DFT results

crystal	case	functional	remark	initial-state O 1s binding-energy shift (relative to its element's mean in the defect-free film) [eV]	initial-state O 1s binding-energy shift (relative to the same atom without the defect) [eV]
amorphous InGaZnO4 of low density (5.53 g/cm³)	O atom (bonded to 3 Ga; 2.83 Å from the defect) at an O vacancy (charge 0; the missing O was bonded to 1 In, 1 Ga and 1 Zn; nearest metals Zn at 2.2 Å, In at 2.2 Å, Ga at 2.6 Å, Zn at 3.2 Å and Zn at 3.3 Å)	r2SCAN	not checked against measurements; a learned potential made the glass; it may ionize in a larger cell; with the core hole its sign may differ	0.31	-0.09